When C on O's site with added F near the interface of amorphous HfO2 on amorphous InGaZnO4 (6.1 Å into the amorphous InGaZnO4 from interface 1) is calculated with r2SCAN (remark: one site in one model; a metastable level in HSE06; includes a wider rearrangement of the stack; the same calculation in HSE06 missed its lab check), the (+4/+3) charge transition level above the a-InGaZnO4 VBM is 0.05 eV. We ran r2SCAN on nitrogen substituting for oxygen near the interface of amorphous Al2O3 on amorphous InGaZnO4 (6.6 angstroms inside the InGaZnO4 (amorphous) from interface 2) (remark: one site in one model; the glass itself may hold the carrier; includes a wider rearrangement of the stack; an unsure charge correction; the same calculation in HSE06 missed its lab check) and found that its (+5/-1) charge transition level above the a-InGaZnO4 VBM is 1.07 eV. When N-for-O substitution with extra F near the interface of a-SiO2 capping a-InGaZnO4 (model 2) (3.5 angstroms inside the InGaZnO4 (amorphous) from interface 1) is calculated with TASK (remark: one site in one model; one charge is only metastable; the glass itself may hold the carrier; includes a wider rearrangement of the stack; an unsure charge correction; the same calculation in HSE06 missed its lab check), the (+6/+4) charge transition level above the a-InGaZnO4 VBM is -0.22 eV.